DFT results

SiF3CH3* → CH3* + SiF3* on Ru(0001) by harmonic transition-state theory on rev-vdW-DF2 (remark: this method missed its lab check on barriers) => log10 of the rate constant of the forward reaction in s⁻¹ at 200 °C 3.3, log10 of the rate constant of the forward reaction in s⁻¹ at 300 °C 4.6, log10 of the rate constant of the forward reaction in s⁻¹ at 400 °C 5.6, 300 °C reverse rate constant per site at unit coverages, log10(k/s⁻¹) -1.9, log10 of the probability of reaction per surface impingement from the gas at 300 °C -8.4